First-principles data

splitting of surface-bound CH3CH2I into surface-bound CH2CH2I and one H adatom on Ru(0001) with C6H5C2H5 preadsorbed at an areal density of 1.3 nm⁻², 1.59 nm² cell, PhEt: ethylbenzene
functional: rev-vdW-DF2
remark: this method missed its lab check on clean surfaces' barriers; any barrier to entering the layer is left out; a reactant or product has no intact minimum; further bonds break past the saddle
saddle-point energy with respect to the gaseous reactant: -1.10 eV